crystal	system	functional	remark	result
reaction Ru(Me-amd)2(CO)2* → Ru(Me-amd)2(CO)* + CO* on Ru(10-15) precovered with 5.9 CH3 per nm²	1.69 nm² cell, Me-amd: N,N'-dimethylacetamidinate	rev-vdW-DF2	this method missed its lab check on clean surfaces' barriers; the saddle has no imaginary mode on a rigid slab; the layer rearranges into a higher form than its reference, and a lower one may exist; the search may have missed a lower arrangement of the layer	apparent activation barrier, referenced to the gas-phase reactant -1.59 eV; coverage-induced shift of the transition-state energy from its clean-surface value, both relative to the gas phase 3.63 eV
surface Mo–N(CH₃)₂ bond scission, Mo(N(CH₃)₂)4* → Mo(N(CH₃)₂)3* + N(CH₃)₂*, on Mo(321) with 10.8 preadsorbed O per nm²	supercell area of 1.67 nm²	r²SCAN+rVV10//rev-vdW-DF2	the same calculation in rev-vdW-DF2 missed its lab check on clean surfaces' barriers; the barrier may be far too high, as the path may not begin at the reactant's lowest pose; the layer rearranges into a higher form than its reference, and a lower one may exist	apparent activation barrier, referenced to the gas-phase reactant -2.90 eV